Al6P3AsSb2 (space group P3m1) (+1% uniaxial strain along [0001]) was studied in DFT (PBEsol), where its lowest optical phonon at the zone centre (negative if imaginary) equals 36.45 cm⁻¹, its mean lattice thermal conductivity at 300 K equals 16.31 W/(m K), its lattice thermal conductivity across the c axis at 300 K equals 21.23 W/(m K) and its mean lattice thermal conductivity at 300 K with a single isotope of each element equals 16.38 W/(m K).
Within N12, AgCuIn2Te4 (space group I-42m) (-2% biaxial strain in the (001) plane) is found to have a lowest optical phonon at the zone centre (negative if imaginary) of 39.23 cm⁻¹.
Within DFT (PBEsol), Ti<sub>2</sub>ZnN (space group #194) (+2.4% uniaxial strain along [1-100]) is found to have a lowest optical phonon at the zone centre (negative if imaginary) of 82.44 cm⁻¹.
PbCdSn<sub>2</sub>Se<sub>4</sub> (space group #12) was studied in DFT (r2SCAN), where its lowest optical phonon at the zone centre (negative if imaginary) equals 26.70 cm⁻¹.